DFT results

Q: What does HSE06+rVV10 on r2SCAN+rVV10 geometries give for Zn adatom on a free-standing 1H-WS2 monolayer containing a single top-layer S vacancy (at the site where it settles coming from above, 80 atoms per repeat unit of the sheet)?
A: The highest occupied level relative to vacuum on the atom side is -5.53 eV and the E_LUMO − E_vac (atom side) is -4.30 eV.

Task: estimate the HSE06+rVV10 on r2SCAN+rVV10 geometries result for Zr adatom on a free-standing 1H-WS2 monolayer containing a single top-layer S vacancy (at the site where it settles coming from above, 80 atoms per repeat unit of the sheet).
Answer: highest occupied level relative to vacuum on the atom side -5.57 eV and E_LUMO − E_vac (atom side) -3.47 eV

Task: estimate the HSE06+rVV10 on r2SCAN+rVV10 geometries result for Pb adatom on a free-standing 1H-MoS2 monolayer containing a single top-layer S vacancy (at the site where it settles coming from above, 80 atoms per repeat unit of the sheet).
Answer: highest occupied level relative to vacuum on the atom side -5.80 eV and E_LUMO − E_vac (atom side) -4.65 eV

Q: What does r2SCAN+rVV10 give for single Ir atom on free-standing monolayer 1H-WSe2 with a single W vacancy (at the site where it settles coming from above, 80 atoms per repeat unit of the sheet)?
A: The highest occupied level relative to vacuum on the atom side is -4.83 eV and the E_LUMO − E_vac (atom side) is -4.43 eV.

Q: What does r2SCAN+rVV10 give for single K atom on freestanding 1T-SnS2 monolayer with one S vacancy in the top S layer (at the site where it settles coming from above, 47 atoms per repeat unit of the sheet)?
A: The highest occupied level relative to vacuum on the atom side is -4.72 eV and the E_LUMO − E_vac (atom side) is -4.39 eV.

Q: What does HSE06+rVV10 on r2SCAN+rVV10 geometries give for lone gallium atom on a free-standing one-layer 1H-MoS2 membrane with a top-side S vacancy dimer (at the site where it settles coming from above, 79 atoms per repeat unit of the sheet)?
A: The highest occupied level relative to vacuum on the atom side is -5.72 eV and the E_LUMO − E_vac (atom side) is -4.74 eV.

Task: estimate the HSE06+rVV10 on r2SCAN+rVV10 geometries result for one Mo atom on free-standing monolayer 1H-WSe2 with one Se vacancy in the upper face (where it lands from above, in a periodic sheet of 80 atoms).
Answer: highest occupied level relative to vacuum on the atom side -5.25 eV and E_LUMO − E_vac (atom side) -3.79 eV

Q: What does r2SCAN+rVV10 give for one Zn atom on free-standing monolayer 1H-MoS2 with O in place of one S of the upper face (where it lands from above, in a periodic sheet of 81 atoms)?
A: The highest occupied level relative to vacuum on the atom side is -5.62 eV and the E_LUMO − E_vac (atom side) is -4.50 eV.